First-principles data

r2SCAN+U run on Ge₂O₅Ti₂ [Pnma] finished: theoretical density = 4.26 g/cm³, ΔE vs. competing phases = 102 meV/atom